Computed values

orthorhombic MgCdZn₂O₄ (magnesium cadmium zinc oxide) (space group Amm2, orthorhombic), +1.6% [010] uniaxial strain, lateral dimensions fixed
functional: DFT-PBEsol
nearest-neighbor distance averaged over all atoms: 1.997 Å
minimum distance from Cd to its nearest neighbors: 2.129 Å
longest center-to-vertex distance in the Cd coordination polyhedron: 2.231 Å

IrIn6Sn2O8 (space group Fm-3m)
functional: SevenNet-0 (machine-learned potential)
polycrystalline longitudinal sound velocity: 4.102 km/s
isotropic aggregate VS: 1.657 km/s
Debye temperature from elastic constants: 218.6 K

orthorhombic Zr₂VRu₃Si₃ (zirconium vanadium ruthenium silicide) (space group Amm2, orthorhombic), +5.4% [100]/[010] shear strain
functional: DFT-PBE
nearest-neighbor distance averaged over all atoms: 2.503 Å
minimum distance from V to its nearest neighbors: 2.506 Å
longest center-to-vertex distance in the V coordination polyhedron: 3.062 Å

trigonal Ga₂NP (space group P3m1, trigonal)
functional: DFT-PBEsol
density ρ: 4.932 g/cc
nearest-neighbor distance averaged over all atoms: 2.064 Å
a: 3.503 Å
unit-cell parameter c: 5.842 Å
mean first-shell distance ⟨R⟩ for the Ga site: 2.059 Å

orthorhombic Ni-Au compound Ni₃Au (space group Imm2, orthorhombic)
functional: EAM (force field)
incompressibility: 140 GPa

ZrTaNbN3 (space group Imm2), -0.5% uniaxial strain along [100]
functional: DFT-PBE
longest center-to-vertex distance in the Nb coordination polyhedron: 2.317 Å
strain averaged over the two transverse directions: 0.150 %

trigonal ScGaAl₂N₄ (scandium gallium aluminum nitride) (space group P3m1, trigonal)
functional: revPBE
calculated minimum direct energy gap: 2.861 eV

trigonal Fe₃Co₄Ni₂Si₃ (iron cobalt nickel silicide) (space group P-3m1, trigonal)
functional: DFT (LDA)
density of electronic states g(E) within roughly 0.4 eV on either side of the Fermi level: 1.069 states/eV per atom
spin polarisation in the vicinity of the Fermi level: -53.89 %
maximum spin magnetic moment on a single atom: 2.630 μB